Simulation summary

Zr2TiSnO8 (#3) by DFT (r2SCAN) => heat of formation -3.12 eV atom⁻¹